Calculated properties

With DD-PBE0 on HSE06 geometries, we obtain for tungsten at the hafnium position neighboring silicon at the hafnium position in monoclinic HfO₂ (charge -1, spin 1/2, about C1 symmetry, nucleus: W with 7 O at 2.04 to 2.18 Å, part of the defect and with the most spin) (remark: transition-metal guests' couplings missed their lab check; may be spin-contaminated; much of the isotropic part may be the PAW potential's error; the PAW potential made test molecules' isotropic parts too large; the orbital term is left out, and may be large; the isotropic part lacks core polarization) an A_iso(¹⁸³W) of -395 MHz.

With r2SCAN+rVV10, we obtain for a single Mo adatom at a close-packed step of Al(100) (remark: this method missed its lab check on metal adatoms; a lower site may have been missed; probably depends on the cell's size; functionals disagree on its spin; one such structure, met by chance) an atomic adsorption energy with respect to the isolated atom, once incorporated into or reconstructing the surface of -5.189 eV.

Calculations on the reaction O3* → O2* + O* on Ir(211) precovered with 9.1 O per nm² (1.09 nm² cell) with r2SCAN+rVV10//rev-vdW-DF2 (remark: the same calculation in rev-vdW-DF2 missed its lab check on clean surfaces' barriers; the layer rearranges into a higher form than its reference, and a lower one may exist; the layer has a lower arrangement that the search missed; the search may have missed a lower arrangement of the layer; no saddle, as the path falls straight to the products) yield a height of the proposed path's energy maximum above the individually adsorbed products of 2.88 eV.

Calculations on a Zn atom (bonded to 4 O; 3.69 Å from the defect) at interstitial H (charge -1; as a hydroxyl; nearest metals Zn at 2.6 Å, Zn at 2.7 Å, Zn at 2.9 Å, Ga at 3.0 Å and In at 3.2 Å) in amorphous In-Ga-Zn oxide (In:Ga:Zn = 1:3:6) with HSE06 on r2SCAN geometries (remark: such values missed their lab check; a learned potential made the glass; it may ionize in a larger cell; metals trap two of the electrons, and in HSE06 such forms are almost never as stable as charge +1) yield a ⁶⁷Zn NMR quadrupolar coupling parameter C_Q of 16.7 MHz.